GeHf₂O₈Si (No. 119) by SevenNet-l3i5+D3(BJ) (machine-learned potential) => V/N 11 Å³/atom
CdGa₂GeO₅ (No. 156) by rev-vdW-DF2 (remark: doubtful) => hole effective mass (harmonic mean over directions) 1.433 m_e
Rb₂S₄SrZn₂ (No. 12) by DFT-PBEsol => calculated E_gap 2.1 eV
CaCu₂Sn₂Y (No. 164) by DFT-PBEsol => B0 61 GPa
Ag₁₁Mn₃ (No. 12) by DFT-PBEsol => average distance from the Ag site to its 12 nearest neighbors 2.838 Å
AlAsC₂Hf₄ (No. 187), on the lattice of Hf4SnC2As by DFT-r2SCAN => near-Fermi-level density of states (DOS, window half-width ≈ 0.2 eV) 0.388 states/eV per atom
spinel copper thiochromite, started as I41/amd by HSEsol => calculated E_gap 0.0 eV [experiment: band gap = 0 eV (spinel, metallic, no gap)]
Co₃Ni₂Pt (No. 10) by PET-OMat-S (machine-learned potential) => B0 174 GPa
UAu2 (Cmmm) by DFT-r2SCAN => calculated E_gap 0.0 eV
FITeZr (No. 1) by PET-MAD-S 1.6+D3(BJ) (machine-learned potential) => B0 36 GPa
BrCl₃GaNa (No. 8) by DFT-r2SCAN => me* 0.66 m_e
Ag₃Cu₂Pd₂ (No. 8), +2% biaxial strain in the (010) plane by DFT-PBEsol => calculated E_gap 0.0 eV